First-principles data

CuCoS2 [P21/m]
functional: r2SCAN with spin–orbit coupling
spin splitting of the valence band: 0.00 meV
valence-band spin-splitting coefficient α: 0.00 eV Å
spin-splitting energy ΔE (CB): 0.00 meV
spin-splitting coefficient α for conduction electrons: 0.00 eV Å

Cs2NaSe2 [C2/m]
functional: r2SCAN with spin–orbit coupling
spin splitting of the valence band: 0.00 meV
valence-band spin-splitting coefficient α: 0.00 eV Å
spin-splitting energy ΔE (CB): 0.00 meV
spin-splitting coefficient α for conduction electrons: 0.00 eV Å